- H-covered Si(110) surface, apart from the reacting sites, reaction CH3* + H* → CH4(g) (recombinative desorption) at two top atoms that face each other across a trough (Ge-CH3 and Ge-H), slab model with a 1.25 nm² lateral cell: r²SCAN+rVV10 TS distance between the C and H atoms that become bonded 1.35 Å, d(Ge–C) at the TS (bond cleaved) 2.27 Å, d(Ge–H) at the TS (bond cleaved) 2.02 Å, lower bound on the imaginary frequency of the transition state 1225 cm⁻¹